First-principles data

Compound, Functional, Shortest interfacial contact distance [Å], Interface dipole [eV]
Pmmn Cu3Ge(001) on P63mc GaN(10-10), r2SCAN+rVV10, 2.00, -0.111
Fm-3m Al(100) on Pnma Nd2S3(100), r2SCAN+rVV10, 2.39, -0.427